Computed values

trigonal La2O3 (0001)/Au2O3 (010) junction | r²SCAN+rVV10 with HSE06 band edges | VBM of the film relative to the substrate: -0.33 eV | CBM of the film relative to the substrate: 2.44 eV
TaC/c-BN (001) Schottky contact | r²SCAN with HSE06 band edges (remark: this method failed its lab check) | ΦBn: 2.38 eV | ΦBp: 3.40 eV
IrO2/ZnO (10-10) Schottky contact | DFT-r2SCAN | interface energy: 1.07 J m-2
R-3m YOF(0001) on F-43m BN(110) | r²SCAN+rVV10 | interfacial work of separation: 0.29 J m-2 | shortest film–substrate distance: 2.77 Å | interface dipole (ID): -0.07 eV
R-3m MgAl2Se4(0001) on P21/c BaO2H2(001) | r²SCAN+rVV10 with HSE06 band edges | VBM of the film relative to the substrate: 0.64 eV | CBM of the film relative to the substrate: -3.88 eV
CrB (010)/AlInAs2 (001) [zincblende (100)] interface | r²SCAN+rVV10 with HSE06 band edges (remark: this method failed a lab check: a barrier's change between two metals on one substrate) | ΦBn: 0.71 eV | ΦBp: 0.69 eV
Be3Al on amorphous ZrO2 | DFT-r2SCAN (remark: a learned potential made the glass; this method failed a lab check: effective work function on HfO₂) | effective metal work function: 3.641 eV
GaAs (110)/Ga2AsP (100) [zincblende (110)] junction | DFT-HSE06 (remark: not checked against measurements) | VBM of the film relative to the substrate: 0.22 eV | CBM of the film relative to the substrate: -0.21 eV
P4/mmm CoPt(100) on Pnma GeSe(001) | r²SCAN+rVV10 | shortest film–substrate distance: 2.34 Å | interface dipole (ID): 0.08 eV
SrZnF4 (001)/MoO3 (100) junction | r²SCAN+rVV10 | interfacial work of separation: 0.54 J m-2 | shortest film–substrate distance: 2.69 Å | interface dipole (ID): 0.27 eV
AlGa3N4 (010) [wurtzite (11-20)]/TaVO5 (100) junction | r²SCAN+rVV10 with HSE06 band edges | VBM of the film relative to the substrate: 1.92 eV | CBM of the film relative to the substrate: 2.16 eV
Os on CdS(000-1) | DFT-r2SCAN | interface energy: 1.73 J m-2
P63mc CdBr2(0001) on P63/mmc BN(0001) | r²SCAN+rVV10 | interfacial work of separation: 0.27 J m-2 | shortest film–substrate distance: 3.46 Å | interface dipole (ID): 0.16 eV
Ge3N4 (10-10)/NdOBr (001) junction | r²SCAN+rVV10 | interfacial work of separation: 0.32 J m-2 | shortest film–substrate distance: 2.71 Å | interface dipole (ID): 1.01 eV
SiO2(amorphous)/HfO2(largely crystalline) with a layer of 50% Al–50% Mg mixed oxide containing 3.6×10¹⁴ cations/cm² | DFT-r2SCAN (remark: a learned potential made the glass; this method failed its lab check) | threshold voltage shift: -0.054 V | increase in total thickness (Δd): 0.902 Å | excess energy per cation over the crystalline oxide: 0.301 eV
Hg0.125Cd0.875Te/Hg0.6875Cd0.3125Te on CdTe(110) | HSE06 with spin–orbit coupling | CBM of the second layer relative to the first layer: -0.638 eV | VBM of the first layer relative to the second layer: -0.269 eV | calculated bandgap of the first layer: 1.013 eV | calculated bandgap of the second layer: 0.107 eV
amorphous HfSiO4–Ti3Si interface | DFT-r2SCAN (remark: a learned potential made the glass) | Φm of the separated electrode: 3.448 eV | work of separation with slabs frozen at the interface geometry: 2.452 J m-2
junction between GaAsP (P content 62.5%) and In0.25Al0.75P0.8125Sb0.1875 (substrate: GaAs(001)) | HSE06 with spin–orbit coupling | CBM of the second layer relative to the first layer: -0.205 eV | VBM of the first layer relative to the second layer: 0.203 eV | calculated bandgap of the first layer: 1.682 eV | calculated bandgap of the second layer: 1.680 eV
F-43m CdSe(100) on I4/mmm Sr3Ti2O7(001) | r²SCAN+rVV10 | interfacial work of separation: 0.68 J m-2 | shortest film–substrate distance: 2.18 Å | interface dipole (ID): 2.04 eV
VH2/diamond (111) Schottky contact | DFT-r2SCAN | interface energy: 0.53 J m-2
Nb (100) contact to ML WSe2 | r²SCAN+rVV10 | unrelaxed interfacial cleavage energy: 1.432 J m-2 | interfacial separation d_int: 2.346 Å | WF of the contact: 3.644 eV | vacuum level change (sheet-covered minus bare surface): 0.402 eV
P-3m1 Mg(OH)2(0001) on Im-3m Fe(110) | r²SCAN+rVV10 (remark: this method missed its lab check) | film-normal component of the film material's bulk static dielectric tensor: 4.10 | high-frequency relative permittivity ε∞ of the film's bulk crystal along the interface normal: 2.56
VNi2/Si (110) Schottky contact | r²SCAN with HSE06 band edges (remark: this method failed its lab check) | ΦBn: 0.54 eV | ΦBp: 0.58 eV
RuAl (111)/B (10-11) interface | r²SCAN+rVV10 with HSE06 band edges (remark: this method failed a lab check: a barrier's change between two metals on one substrate) | ΦBn: 1.37 eV | ΦBp: 0.69 eV